Calculated properties

Q: What does HSE06 hybrid DFT give for Sc₄As₃N (space group Pm-3m, cubic)?
A: The computed band gap is 0.00 eV.

Q: What does optB86b-vdW give for WPt₂ (space group I4/mmm, tetragonal)?
A: The computed band gap is 0.00 eV.

Q: What does HSE06 hybrid DFT give for RbCd₄P₂Sb (space group R-3m, rhombohedral)?
A: The computed band gap is 0.29 eV.

Task: estimate the vdW-DF-cx result for VMo₂N₃ (space group R32, rhombohedral).
Answer: computed band gap 0.00 eV